DFT results

| crystal | case | theory | remark | excess normal force per unit width per face along the 5.04 Å cell edge (positive in tension) [N/m] | excess in-plane normal force per unit width per face perpendicular to the 5.04 Å cell edge (positive in tension) [N/m] | absolute excess shear stress per surface along the 5.04 Å lattice vector [N/m] |
|---|---|---|---|---|---|---|
| slab model of the orthorhombic Pca21 Hf0.5Zr0.5O2 (001) surface (free-standing, 6 cation layers) | slab with 1 O replaced per side in a 26 Å² cell (2 F per replaced atom), c as the polar axis, Hf planes alternating with Zr planes, positive/negative faces defined as cut | r²SCAN+rVV10 | not checked against measurements; the film left that phase as it relaxed, and what it became depends on the search | -1.66 | 2.21 | 1.08 |